Simulation summary

Task: estimate the vdW-DF3-opt2 result for molybdenum (Mo).
Answer: net spin moment 0.00 μB per atom